{"compound": "slab model of the monoclinic ZrO₂ (001) surface (P21/c, free-standing, 6 cation layers)", "system": "2×1 surface cell, unpassivated surfaces, 1 Sr_Zr and 1 V_O per 54 Å² supercell, dopants in the first (outermost) cation layer", "method": "r²SCAN+rVV10", "remark": "not checked against measurements", "⟨ECoN⟩ of Sr": 4.4, "average length of the bonds formed by strontium [Å]": 2.464, "average q_Bader(Sr) [e]": 1.63, "closest Sr-to-O-vacancy distance [Å]": 2.15, "mean change of the bond vectors well away from the dopants [Å]": 0.04}